Computed values

r²SCAN+rVV10 run on initially bare Si(100), with buckled dimers (p(2×2)), after adsorbing 6.8 F per nm², 1.18 nm² cell (remark: this method missed its lab check on level shifts) finished: shift of the vacuum level from the unmodified surface (against the potential deep in the slab) = 1.19 eV
PBEsol run on single Nb adatom on 1 ML pseudomorphic Nb/W(110) (remark: the same calculation in r2SCAN+rVV10 missed its lab check on metal adatoms; the added element's arrangement is assumed) finished: adsorption energy from the free atom (negative if bound) = -5.742 eV